Computed values

BaCa$_8$As$_2$P$_4$ [P1, #1] by optB88-vdW (remark: doubtful: it includes the strain energy of another functional's geometry) → energy of mixing from BaCa8As6 and BaCa8P6 in the R-3 structure 1.736 meV/atom